Relaxed structures from a DFT study of Al at the Σ19 (331)[1-10] symmetric tilt grain boundary in fcc Cu

They can include metastable forms and reference structures, such as a clean host or a free molecule. Learned potentials proposed many of the starting structures, and made any amorphous part.

A bicrystal and its third vector (AlCu223), relaxed in r2SCAN:
224
Lattice="10.1135 0 0.0001 5.0567 11.0209 0.0043 0.0002 0.0091 23.3977" pbc="T T T"
Cu 8.847 10.601 0.05
Cu 11.377 10.601 0.05
Cu 6.319 10.6 0.05
Cu 13.905 10.6 0.05
Cu 3.791 7.376 0.923
Cu 6.32 7.376 0.923
Cu 8.848 7.376 0.922
Cu 11.376 7.376 0.922
Cu 2.527 1.466 1.104
Cu 5.055 1.467 1.102
Cu 7.584 1.466 1.104
Cu 10.112 1.466 1.105
Cu 3.791 3.493 1.727
Cu 6.32 3.493 1.727
Cu 8.848 3.492 1.728
Cu 11.376 3.492 1.728
Cu 5.055 9.277 1.769
Cu 7.583 9.277 1.767
Cu 10.112 9.277 1.764
Cu 12.641 9.277 1.767
Cu 5.055 5.64 2.308
Cu 7.584 5.64 2.308
Cu 10.112 5.639 2.305
Cu 12.64 5.64 2.308
Cu 1.263 0.136 2.719
Cu 3.792 0.135 2.716
Cu 6.319 0.135 2.716
Cu 8.848 0.136 2.719
Cu 3.792 7.706 3.338
Cu 6.32 7.706 3.338
Cu 8.848 7.705 3.336
Cu 11.376 7.705 3.336
Cu 2.528 2.159 3.479
Cu 5.056 2.16 3.476
Cu 7.584 2.159 3.479
Cu 10.112 2.159 3.481
Cu 3.792 4.247 4.106
Cu 6.32 4.247 4.106
Cu 8.848 4.247 4.106
Cu 11.377 4.247 4.106
Cu 5.056 9.699 4.285
Cu 7.584 9.697 4.282
Cu 10.112 9.696 4.279
Cu 12.64 9.697 4.282
Cu 5.056 6.26 4.912
Cu 7.584 6.26 4.91
Cu 10.112 6.258 4.907
Cu 12.641 6.26 4.91
Cu 1.263 0.691 5.148
Cu 3.791 0.691 5.142
Cu 6.32 0.691 5.142
Cu 8.848 0.691 5.148
Cu 2.526 2.75 5.847
Cu 5.056 2.748 5.846
Cu 10.112 2.75 5.849
Cu 7.585 2.75 5.847
Cu 3.792 8.263 5.85
Cu 6.319 8.263 5.85
Cu 8.848 8.261 5.847
Cu 11.377 8.261 5.847
Cu 3.791 4.807 6.546
Cu 6.32 4.807 6.546
Cu 8.848 4.809 6.545
Cu 11.376 4.809 6.545
Cu 5.055 10.264 6.791
Cu 7.58 10.261 6.785
Cu 10.112 10.26 6.779
Cu 12.644 10.262 6.786
Cu 5.056 6.823 7.412
Cu 7.582 6.823 7.408
Cu 10.112 6.825 7.405
Cu 12.642 6.823 7.408
Cu 1.26 1.255 7.593
Cu 3.785 1.256 7.585
Cu 6.326 1.257 7.585
Cu 8.851 1.255 7.593
Cu 2.524 3.342 8.216
Cu 5.056 3.341 8.215
Cu 7.587 3.342 8.216
Cu 10.112 3.345 8.217
Cu 6.317 8.816 8.366
Cu 8.842 8.811 8.367
Cu 11.383 8.811 8.367
Cu 13.908 8.816 8.366
Cu 3.792 5.36 8.97
Cu 6.319 5.36 8.97
Cu 8.848 5.366 8.967
Cu 11.377 5.366 8.967
Cu 5.056 10.881 9.398
Cu 7.574 10.881 9.409
Al 10.112 10.873 9.419
Cu 12.65 10.881 9.409
Cu 5.056 7.235 9.927
Cu 7.575 7.234 9.921
Cu 10.112 7.231 9.919
Cu 12.649 7.234 9.921
Cu 1.258 2.018 9.974
Cu 3.783 2.025 9.98
Cu 6.328 2.025 9.98
Cu 8.853 2.018 9.974
Cu 2.523 4.054 10.594
Cu 5.056 4.052 10.595
Cu 7.588 4.054 10.595
Cu 10.112 4.052 10.594
Cu 6.317 9.132 10.789
Cu 8.841 9.106 10.807
Cu 11.383 9.106 10.806
Cu 13.908 9.132 10.789
Cu 3.791 5.934 11.657
Cu 6.32 5.934 11.657
Cu 8.849 5.942 11.652
Cu 11.376 5.941 11.652
Cu 1.259 0.416 11.751
Cu 3.785 0.41 11.756
Cu 6.325 0.41 11.756
Cu 8.852 0.416 11.751
Cu 3.79 3.644 12.618
Cu 6.321 3.644 12.618
Cu 8.849 3.653 12.622
Cu 11.375 3.653 12.622
Cu 5.055 9.556 12.812
Cu 7.576 9.558 12.816
Cu 10.112 9.558 12.819
Cu 12.648 9.558 12.816
Cu 3.792 7.531 13.435
Cu 6.318 7.531 13.435
Cu 8.846 7.535 13.432
Cu 11.378 7.535 13.432
Cu 2.525 1.748 13.467
Cu 5.055 1.746 13.468
Cu 7.586 1.748 13.467
Cu 10.112 1.75 13.467
Cu 2.527 5.384 14.009
Cu 5.055 5.381 14.008
Cu 7.583 5.384 14.009
Cu 10.112 5.388 14.01
Cu 6.318 10.893 14.423
Cu 8.846 10.892 14.423
Cu 11.378 10.892 14.423
Cu 13.906 10.893 14.423
Cu 3.791 3.322 15.037
Cu 6.32 3.322 15.037
Cu 8.848 3.323 15.038
Cu 11.376 3.323 15.038
Cu 5.055 8.866 15.186
Cu 7.583 8.866 15.187
Cu 10.112 8.866 15.189
Cu 12.641 8.866 15.187
Cu 3.792 6.776 15.811
Cu 6.319 6.776 15.811
Cu 8.848 6.777 15.809
Cu 11.377 6.777 15.809
Cu 2.526 1.331 15.985
Cu 5.055 1.331 15.986
Cu 7.584 1.332 15.985
Cu 10.112 1.332 15.986
Cu 2.528 4.766 16.615
Cu 5.056 4.766 16.616
Cu 7.584 4.766 16.615
Cu 10.112 4.767 16.615
Cu 6.32 10.336 16.848
Cu 8.848 10.336 16.849
Cu 11.376 10.336 16.849
Cu 13.905 10.336 16.848
Cu 3.792 2.767 17.55
Cu 6.32 2.767 17.55
Cu 8.848 2.767 17.551
Cu 11.377 2.767 17.551
Cu 5.056 8.277 17.551
Cu 7.584 8.276 17.552
Cu 10.112 8.276 17.554
Cu 12.641 8.276 17.552
Cu 3.792 6.218 18.254
Cu 6.32 6.218 18.254
Cu 8.848 6.218 18.252
Cu 11.377 6.218 18.252
Cu 2.527 0.766 18.485
Cu 5.056 0.766 18.487
Cu 7.584 0.766 18.485
Cu 10.112 0.766 18.484
Cu 2.527 4.204 19.116
Cu 5.056 4.203 19.117
Cu 7.584 4.204 19.116
Cu 10.113 4.203 19.116
Cu 6.32 9.776 19.29
Cu 8.848 9.776 19.292
Cu 11.377 9.776 19.292
Cu 13.905 9.776 19.29
Cu 5.056 7.688 19.919
Cu 7.585 7.687 19.919
Cu 10.113 7.687 19.92
Cu 12.641 7.687 19.919
Cu 1.263 2.209 20.061
Cu 3.791 2.21 20.06
Cu 6.32 2.21 20.061
Cu 8.849 2.209 20.061
Cu 3.792 5.664 20.681
Cu 6.32 5.664 20.681
Cu 8.849 5.664 20.68
Cu 11.377 5.664 20.68
Cu 2.527 0.147 21.092
Cu 5.056 0.147 21.093
Cu 7.585 0.147 21.092
Cu 10.113 0.147 21.091
Cu 2.527 3.784 21.629
Cu 5.056 3.783 21.63
Cu 7.584 3.784 21.629
Cu 10.113 3.783 21.629
Cu 6.321 9.022 21.667
Cu 8.848 9.021 21.669
Cu 11.377 9.021 21.669
Cu 13.905 9.022 21.667
Cu 5.056 6.999 22.295
Cu 7.584 6.996 22.295
Cu 10.113 6.996 22.294
Cu 12.641 6.996 22.295
Cu 1.263 1.884 22.476
Cu 3.791 1.884 22.475
Cu 6.321 1.884 22.475
Cu 8.849 1.884 22.476
Cu 3.792 5.109 23.346
Cu 6.319 5.109 23.346
Cu 8.848 5.108 23.345
Cu 11.377 5.108 23.345

A bicrystal and its third vector (AlCu55), relaxed in r2SCAN:
56
Lattice="2.5284 0 0.0001 0 11.0209 0.0038 0.0006 0.008 23.4226" pbc="T T T"
Cu 1.265 10.598 0.047
Cu 1.264 7.368 0.923
Cu 0 1.455 1.104
Cu 1.264 3.483 1.721
Cu 0 9.273 1.76
Cu 2.528 5.63 2.304
Cu 1.264 0.127 2.719
Cu 1.264 7.703 3.337
Cu 0 2.154 3.478
Cu 1.264 4.24 4.104
Cu 2.528 9.691 4.281
Cu 2.528 6.255 4.905
Cu 1.264 0.688 5.146
Cu 2.528 2.744 5.849
Cu 1.263 8.257 5.848
Cu 1.264 4.807 6.537
Cu 2.528 10.251 6.775
Cu 2.528 6.827 7.402
Cu 1.264 1.249 7.6
Cu 2.528 3.34 8.215
Cu 1.263 8.814 8.39
Cu 1.264 5.356 8.943
Al 2.528 10.874 9.464
Cu 2.528 7.198 9.922
Cu 1.264 2.05 10.007
Cu 2.528 4.1 10.597
Cu 1.264 9.062 10.852
Cu 1.264 5.964 11.684
Cu 1.263 0.411 11.779
Cu 1.264 3.652 12.616
Cu 2.528 9.572 12.856
Cu 2.528 1.761 13.487
Cu 1.265 7.55 13.462
Cu 0 5.389 14.018
Cu 1.264 10.909 14.453
Cu 1.265 3.334 15.048
Cu 0.001 8.878 15.222
Cu 1.265 6.783 15.828
Cu 0.001 1.348 16.01
Cu 0.001 4.773 16.633
Cu 1.265 10.351 16.876
Cu 1.266 2.776 17.572
Cu 0.001 8.284 17.58
Cu 1.266 6.223 18.271
Cu 0.001 0.775 18.513
Cu 0.001 4.208 19.137
Cu 1.265 9.784 19.316
Cu 0.001 7.692 19.942
Cu 1.265 2.216 20.087
Cu 1.265 5.669 20.699
Cu 0.001 0.15 21.123
Cu 0.001 3.788 21.65
Cu 1.266 9.018 21.692
Cu 0.001 6.993 22.32
Cu 1.265 1.892 22.506
Cu 1.265 5.101 23.37
